Computed values

- bare Mo(110) versus amorphous Al2O3 with 7.2 F per nm², initial uptake of MoO2Cl2 after the inhibitor aniline (100 Pa; a full layer wherever it stays), at 10 Pa precursor: transition-state theory on optB88-vdW//r2SCAN+rVV10 (no better than guessing on published processes) (remark: r2SCAN+rVV10 missed its lab check on sticking probabilities; first steps on ideal surfaces, not a film's selectivity; one patch of a glass that a learned potential made; the limits are for a further step that takes 1 s or no time; the slab has a lower form; this approach missed its lab check on selectivity; uptake on Mo(110) may be too high) lower limit of log10 of the uptake rate on Mo(110) over that on fluorinated Al2O3 (250 °C) -8.8, upper limit of log10 of the uptake rate on Mo(110) over that on fluorinated Al2O3 (250 °C) 11.3